non-crystalline SiO2 with 4.1 surface OH groups per square nanometer, reaction O-H* + MoO2Cl2 → O-MoO2Cl* + HCl at a full inhibitor layer of ethanol (bound by EtOH + OH* → C2H5O* + H2O; 3.4 per nm²), less one molecule per cell,, 1.45 nm² supercell / HSE06-D3(BJ)//r2SCAN+rVV10 (remark: not checked against measurements; one patch of a glass that a learned potential made; the slab has a lower form) / transition-state energy (relative to the separated reactants): 0.00 eV / activation barrier (from the adsorbed state): 0.73 eV / reaction energy (from the separated reactants to the adsorbed products): -0.59 eV / reaction energy (from the separated reactants to the separated products): -0.15 eV